Computed values

Compound & System & Theory & Remark & Result \\
\hline
IrF$_{2}$* → IrF* + F* on Ir(100) & - & harmonic transition-state theory on optB88-vdW//rev-vdW-DF2 & the same calculation in rev-vdW-DF2 missed its lab check on barriers & log10 of the forward rate constant in s⁻¹ at 200 °C 11.1; log10 of the forward rate constant in s⁻¹ at 300 °C 11.3; log10 of the forward rate constant in s⁻¹ at 400 °C 11.5; common logarithm of the rate constant of the back reaction in s⁻¹ per site, at 300 °C and unit coverages 6.0 \\
surface reaction CH$_{2}$CH* → CH$_{2}$C* + H* over η2-CuAl(001) (Al/Cu termination, b < c < a setting) & - & harmonic transition-state theory on optB88-vdW//rev-vdW-DF2 & the same calculation in rev-vdW-DF2 missed its lab check on barriers & log10 of the forward rate constant in s⁻¹ at 200 °C -1.5; log10 of the forward rate constant in s⁻¹ at 300 °C 1.2; log10 of the forward rate constant in s⁻¹ at 400 °C 3.0; common logarithm of the rate constant of the back reaction in s⁻¹ per site, at 300 °C and unit coverages 4.1 \\
the reaction Ru(C6H6)(chd)* → Ru(chd)* + C6H6* on Ru(0001) precovered with 7.5 CO per nm² & 1.59 nm² cell, chd: 1,3-cyclohexadiene & harmonic transition-state theory on RPBE//rev-vdW-DF2 & the path may rise further; only an estimate, as no saddle converged; may be too fast, as any rise to the separated fragments isn't counted; the reactant is unbound in this method, so this means little & log10 of the forward rate constant in s⁻¹ at 200 °C 1.1; log10 of the forward rate constant in s⁻¹ at 300 °C 3.0; log10 of the forward rate constant in s⁻¹ at 400 °C 4.4 \\
reaction MoCp2Cl2* → MoCpCl2* + (Cp)* on Mo(110) precovered with 14.3 Zn per nm² & slab area 1.75 × 10⁻¹⁴ cm² per cell & harmonic transition-state theory on optB88-vdW//rev-vdW-DF2 & the same calculation in rev-vdW-DF2 missed its lab check on clean surfaces' barriers; the path may rise further; only an estimate, as no saddle converged; may be too fast, as any rise to the separated fragments isn't counted & log10 of the forward rate constant in s⁻¹ at 200 °C -1.7; log10 of the forward rate constant in s⁻¹ at 300 °C 0.9; log10 of the forward rate constant in s⁻¹ at 400 °C 2.8; log10 of the reaction probability per gas-surface collision at 300 °C -4.6 \\
reaction Si$_{2}$H$_{6}$* + I* → SiH$_{3}$SiH$_{2}$* + HI* on Mo/Si-terminated tetragonal MoSi$_{2}$(110) & - & harmonic transition-state theory on RPBE//rev-vdW-DF2 & an adsorbate has partly split & log10 of the forward rate constant in s⁻¹ at 200 °C, per site at unit coverages 1.1; log10 of the forward rate constant in s⁻¹ at 300 °C, per site at unit coverages 3.2; log10 of the forward rate constant in s⁻¹ at 400 °C, per site at unit coverages 4.7; common logarithm of the rate constant of the back reaction in s⁻¹ per site, at 300 °C and unit coverages 10.9 \\
elementary step cyclo[CH$_{2}$CHCHCH$_{2}$CHCHCHCH]* → cyclo[CH$_{2}$CHCHCHCHCHCHCH]* + H* on the Rh(100) surface & - & harmonic transition-state theory on r²SCAN+rVV10//rev-vdW-DF2 & the same calculation in rev-vdW-DF2 missed its lab check on barriers & log10 of the forward rate constant in s⁻¹ at 200 °C 7.3; log10 of the forward rate constant in s⁻¹ at 300 °C 8.3; log10 of the forward rate constant in s⁻¹ at 400 °C 9.0; common logarithm of the rate constant of the back reaction in s⁻¹ per site, at 300 °C and unit coverages 2.2; log10 of the reaction probability per gas-surface collision at 300 °C 0.0 \\
reaction SiO* → O* + Si* on Si-terminated Mo3Si(110) precovered with 11.8 O per nm² & slab area 1.35 × 10⁻¹⁴ cm² per cell & harmonic transition-state theory on optB88-vdW//rev-vdW-DF2 & the same calculation in rev-vdW-DF2 missed its lab check on clean surfaces' barriers; the surface itself rearranges; the layer rearranges into a higher form than its reference, and a lower one may exist; the layer has a lower arrangement that the search missed; the barrier may be too high, as the path starts above the reactants' lowest state; the saddle has no imaginary mode on a rigid slab & log10 of the forward rate constant in s⁻¹ at 200 °C -2.3; log10 of the forward rate constant in s⁻¹ at 300 °C 0.4; log10 of the forward rate constant in s⁻¹ at 400 °C 2.2 \\
reaction HfNI* + H* → HfN* + HI* on Hf/N-terminated HfN(100) & - & harmonic transition-state theory on rev-vdW-DF2 & this method missed its lab check on barriers; freeing the products takes more than this barrier; the path's real top is probably higher; only an estimate, as no saddle converged; a reactant or product has no intact minimum & log10 of the forward rate constant in s⁻¹ at 200 °C, per site at unit coverages -14.5; log10 of the forward rate constant in s⁻¹ at 300 °C, per site at unit coverages -9.8; log10 of the forward rate constant in s⁻¹ at 400 °C, per site at unit coverages -6.5 \\